Compound & Space group & Case & Method & Calculated energy of the lowest unoccupied state relative to the highest occupied state [eV] \\
\hline
rhombohedral InGa4P2As3 & R3m, #160 & Bi dopant on an As site (next to 3 Ga and 1 In), dopant: Bi, 8.33% & GGA-PBEsol & 0.064 \\